{"compound": "Au3Tb3GeSb3", "space_group": "R3c", "system": "(21-31) slab", "method": "r²SCAN", "surface energy γ [J/m2]": 0.9}